Formula & Case & Theory & Remark & Adsorbate-induced vacuum level shift relative to the adsorbate-free surface [eV] \\
\hline
amorphous SiO$_{2}$ bearing 4.1 OH groups per square nanometer & adsorbed product of the step O-H* + Si(nPr)(OMe)3 → O-Si(nPr)(OMe)2* + MeOH, θ = 0.69 nm⁻² & r2SCAN on r2SCAN+rVV10 geometries & one small patch, and a learned potential made the glass; the surface is metastable, as it has a lower form; the product may have lower forms & -0.60 \\
amorphous InGaZnO$_{4}$ bearing 6.9 OH groups per square nanometer & intact adsorbed SiCl4, θ = 0.86 nm⁻² & r2SCAN on r2SCAN+rVV10 geometries & one small patch, and a learned potential made the glass; the surface is metastable, as it has a lower form; at best metastable, as a reacted form is lower & 0.75 \\
bare Si(100) in the p(2×2) buckled-dimer reconstruction & reacted SiMe3F (split into C3H9Si (on Si) and F (on Si)), θ = 0.85 nm⁻² & r2SCAN on r2SCAN+rVV10 geometries & other products may be lower & -0.37 \\
bare (0001)-oriented β-Si$_{3}$N$_{4}$ surface & intact adsorbed O2, θ = 0.67 nm⁻² & r2SCAN on r2SCAN+rVV10 geometries & the surface is metastable, as it has a lower form; at best metastable, as a reacted form is lower & 0.15 \\
amorphous HfO$_{2}$ bearing 6.7 OH groups per square nanometer & intact adsorbed EtCOOH, θ = 0.84 nm⁻² & r2SCAN on r2SCAN+rVV10 geometries & one small patch, and a learned potential made the glass & -0.17 \\
amorphous Al2O3 with 7.2 F per nm² & reacted HfCl4 (split into Cl3Hf (on F and O) and Cl (on Al)), coverage 0.90 per nm² & r2SCAN on r2SCAN+rVV10 geometries & one small patch, and a learned potential made the glass; the surface is metastable, as it has a lower form; other products may be lower & 0.05 \\